Simulation summary

We ran r2SCAN on BaLa4Cu5O12 (P4/m) and found that its bulk modulus divided by modulus of rigidity is 2.71, its longitudinal sound velocity is 5.32 km/s, its S-wave velocity VS is 2.64 km/s, its average sound velocity is 2.97 km/s, its characteristic Debye temperature Θ is 375 K and its minimum lattice thermal conductivity is 1.1 W/(m·K). We ran r2SCAN+rVV10 on RbLiWS4 (P21/m) and found that its calculated SOC-corrected minimum direct gap is 1.84 eV. We ran r2SCAN on Y4NiRu2 (R-3m, rhombohedral) and found that its DOS at the Fermi level is 0.47 per eV per atom. When Zr2Ag4Zn3 (Fmmm, orthorhombic) is calculated with r2SCAN, the distance between nearest zinc atoms is 2.50 Å, the distance between nearest silver atoms is 2.65 Å and the shortest Zr–Ag bond length is 2.96 Å. We ran r2SCAN on AgAu2In2 (Pmmn) and found that its ε2 at 0.5 eV excluding the intraband (Drude) term is 93, its ε2 at 0.75 eV excluding the intraband (Drude) term is 39, its ε2 at 1 eV excluding the intraband (Drude) term is 30, its ε2 at 1.25 eV excluding the intraband (Drude) term is 20, its ε2 at 1.5 eV excluding the intraband (Drude) term is 13 and its ε2 at 2 eV excluding the intraband (Drude) term is 11. When La3Pt2Au3 (Cmcm, orthorhombic) is calculated with r2SCAN, the ε2 at 0.5 eV excluding the intraband (Drude) term is 73, the ε2 at 0.75 eV excluding the intraband (Drude) term is 54, the ε2 at 1 eV excluding the intraband (Drude) term is 29, the ε2 at 1.25 eV excluding the intraband (Drude) term is 22, the ε2 at 1.5 eV excluding the intraband (Drude) term is 18 and the ε2 at 2 eV excluding the intraband (Drude) term is 12. We ran r2SCAN on BaZn2AlSi (I4mm, tetragonal) and found that its number of 3p electrons per silicon atom in filled states is 3.8 and its normalized first moment of the occupied Si 3p projected density of states about EF is -2.47 eV. We ran r2SCAN+rVV10 on SrBiAuTe3 (P21/m, monoclinic) and found that its tellurium 5s band centre (filled states only, valence band top at zero) is -11.19 eV, its number of 5p electrons per tellurium atom in filled states is 4.7 and its tellurium 5p band centre (filled states only, valence band top at zero) is -2.65 eV.